When ordered Sn₀.₂₅Ge₀.₇₅Se₀.₅S₀.₅ (space group Pm, monoclinic) (-1.5% biaxial strain in the (001) plane) is calculated with rev-vdW-DF2, the longest Se–neighbour distance in the first coordination sphere is 3.164 Å and the (001) out-of-plane strain is 0.644 %.
We ran DFT-PBEsol on In₆Se₇ (space group P2₁/m, monoclinic) (at 1 GPa) and found that its longest Se–neighbour distance in the first coordination sphere is 3.074 Å and its volume strain εV is -2.310 %.
We ran rev-vdW-DF2 on ordered W₀.₂₅Mo₀.₇₅Se₀.₅Te₁.₅ (space group Pm, monoclinic) (-1% biaxial strain in the (001) plane) and found that its longest Se–neighbour distance in the first coordination sphere is 2.555 Å and its (001) out-of-plane strain is 0.532 %.
When ordered Mg₀.₅Cd₀.₅Te₀.₇₅Se₀.₂₅ (space group C2, monoclinic) (-1% biaxial strain in the (001) plane) is calculated with DFT-PBEsol, the longest Se–neighbour distance in the first coordination sphere is 2.663 Å and the (001) out-of-plane strain is 1.190 %.